We ran RPBE on Al on Cu's site next to a vacancy of Cu in Cu (Fm-3m) (in the lowest form on its migration path) (remark: a rival form or path lies close; the same calculation in PBEsol missed its lab check) and found that its Ω_rel is -2.0 Å3.
When RhCl(CO)2 + SiH4 → RhH(SiH3)Cl(CO)2 (gas phase, oxidative addition) is calculated with PBE0-D3(BJ)//ωB97X-D3(BJ) (remark: the same calculation in ωB97M-V missed its lab check on transition metals' reaction enthalpies), the heat of reaction ΔH at 298 K is -79.0 kJ/mol.
When the gas-phase dissociation MnMe(CO)⁺ → MnMe⁺ + CO is calculated with ωB97M-V//ωB97X-D3(BJ) (remark: not checked against measurements), the 0 K dissociation energy is 0.85 eV.
We ran PBE0-D3(BJ)//ωB97X-D3(BJ) on gaseous Ir(MeCp)(CO) (name: carbonyl(methylcyclopentadienyl)iridium) (remark: the singlet is spin-contaminated, so the true gap may differ much; a ground state's spin is unsure) and found that its electronic energy difference (singlet minus triplet) is 0.06 eV.
We ran RPBE//rev-vdW-DF2 on the reaction COOH* → CO2* + H* on Rh(111) and found that its activation energy from the adsorbed reactant is 1.06 eV.
When an O vacancy at the 180° domain wall on (100) in polar orthorhombic (Pca2₁) Hf0.5Zr0.5O2 (tetragonal pattern: kept, polar layers: in register, cation order: alternating planes along c, defect charge: +2, position in nonpolar parent cell: (0.25, 0.75, 0.25), O site coordination: 3, wall area per defect: 51 Å²) is calculated with r2SCAN on r2SCAN+rVV10 geometries (remark: not checked against measurements; the defect changes its form as the wall passes; the periodic cell distorts the wall's potential step; uncorrected for its images' field, which can attract the wall), the magnitude of the defect energy difference between the two domains is 0.067 eV.
When the gas-phase oxidative addition Ru(tmm)(CO)2 + CH3CH2I → Ru(C2H5)(tmm)I(CO)2 (tmm: trimethylenemethane) is calculated with ωB97X-D3(BJ) (remark: a species has a lower, rearranged form), the d(C–I) of the broken bond in the product is 4.59 angstrom, the Mayer bond order (MBO) of the cleaved C–I bond in the product is 0.00, the r(Ru–C) for the bond formed in the product is 2.23 angstrom, the Mayer bond order of the new Ru-C bond in the product is 0.85, the r(Ru–I) for the bond formed in the product is 2.71 angstrom and the Mayer bond order of the new Ru-I bond in the product is 0.89.
We ran r²SCAN on the Ta/Ru interface with (110)_bcc ∥ (0001)_hcp (3 small configurations sampled and the lowest in energy kept, lower crystal first, 2D unit cells matched 9:11, largest strain 0.1%, 5° between the crystals' close-packed rows, about 25% of each interface plane's atoms randomly swapped with the other's) (remark: the mixing is imposed, and needn't be stable) and found that its electrons lost per unit area by the lower Ta (Bader analysis, negative if gained) is 10.6 e/nm² and its net charge per unit area of the top Ru from Bader analysis is -10.6 e/nm².
When the splitting of surface-bound HF into adsorbed fluorine and hydrogen atoms on Si-terminated CoSi2(111) is calculated with optB88-vdW//rev-vdW-DF2 (remark: the same calculation in rev-vdW-DF2 missed its lab check), the activation energy from the adsorbed reactant is 0.36 eV and the E_TS − E(gas-phase reactant) is 0.11 eV.
We ran PBEsol ΔSCF on r2SCAN+rVV10 geometries on a surface N atom (bonded to 4 Al; 2.5 Å below the surface's top heavy atom; one of 5 alike) of (0001)-oriented AlN with three-quarters of a monolayer of fluorine atoms, referenced to the topmost aluminum layer (remark: its lab check passed, but had no case like this; the slab has an unscreened polarization field) and found that its binding energy E_b of the nitrogen 1s level with respect to the vacuum level on a scale anchored to one measured peak is 403.05 eV.
When one Ni atom on a free-standing 1H-WS2 monolayer with an S tetravacancy, two adjacent sites vacant in both the top and bottom faces (at its final position after adsorption) is calculated with r2SCAN+rVV10, the Ni Bader charge is -0.03 e, the Hirshfeld moment on Ni is 0.00 μ_B, the N↑ − N↓ is 0 μ_B and the shortest Ni–W interatomic distance is 2.39 angstrom.
When breaking of the Si–O bond in the SiO2 model compound Si(OSiH3)2(OH)-OSiH3 by ethanoic acid under aqueous conditions (3 additional explicit H₂O, etchant at 1 mol L⁻¹, associative reaction path) is calculated with ωB97M-V/SMD//B3LYP-D4 (remark: this method missed its lab check; in ωB97M-V/SMD it lies below a neighboring minimum, so is no barrier from that side), the ΔG‡(TS1) relative to separated reactants (Si–O formation + 2 H transfers, 25 °C) is 73.1 kJ/mol and the free energy of the hydrogen-transfer transition state TS2 with respect to the isolated reactants at 25 °C is 72.4 kJ/mol.